## (10-10) surface of GaN with one NH<sub>2</sub> group bound to each outermost gallium atom and one hydrogen atom to each outermost nitrogen atom, surface Ga atom (bonded to 3 N, and to N of the adsorbate; 1.8 Å below the adsorbate-free surface's top heavy atom) beside the adsorbed product of the step NH2* + N2H4 → NHNH2* + NH3, adsorbate coverage of 1.01 per nm²
HSE06 ΔSCF on r2SCAN+rVV10 geometries results
remark: its lab check passed, but had no case like this; the product may have lower forms
Ga 2p3/2 CLS relative to the substrate component: 0.10 eV

## α-cristobalite SiO<sub>2</sub>(101) with 4.9 Q³ silanols/nm², Ga atom (in C12H31GaN3; bonded to 3 N, and to O of the surface) of reacted Ga(NEt2)3 (turned into C12H31GaN3 (with H from the slab, on O)), adsorbate coverage of 0.61 per nm²
PBEsol ΔSCF on r2SCAN+rVV10 geometries results
remark: not checked against measurements; other products may be lower
core-level Ga 2p3/2 binding-energy shift (relative to Ga bonded to 3 N in gaseous Ga(NEt2)3): 0.47 eV